DFT results

Within GGA-PBEsol, the (11-20) surface of Ti₂Hf (space group P-6m2, no. 187) (11.6-Å-thick slab) is found to have a calculated E_g of 0.00 eV.